Calculated properties

a 6-atom Re cluster on bare NiAl(110), lowest form found, unreacted with the surface; r2SCAN+rVV10 (remark: this method missed its lab check; the program warned about an electronic state); dissociation energy for loss of one atom as an isolated adatom 2.69 eV
cobalt cluster (5 atoms) on SiO₂ (α-cristobalite, (101) surface, 4.9 NH₂ per nm²), most stable cluster geometry obtained, surface reaction not included; r2SCAN+rVV10 (remark: this method missed its lab check; may include a change of the surface itself; rests on an intact structure that is metastable against reacting with the surface; the surface is metastable, as it has a lower form); dissociation energy for loss of one atom as an isolated adatom 1.58 eV; E_3 + E_2 − EN (adsorbed clusters, N the total number of atoms) 2.63 eV
clean IrO₂(110) surface with an adsorbed Rh_5 cluster, most stable cluster geometry obtained, surface reaction not included; RPBE (remark: the same calculation in r2SCAN+rVV10 missed its lab check; may include a change of the surface itself; the thin slab distorts); dissociation energy for loss of one atom as an isolated adatom 1.46 eV
Re_4 cluster on hydroxylated α-Al₂O₃(0001) with 15.3 bridging OH groups per nm², most stable cluster geometry obtained, surface reaction not included; r2SCAN+rVV10 (remark: this method missed its lab check; may include a change of the surface itself); dissociation energy for loss of one atom as an isolated adatom 4.51 eV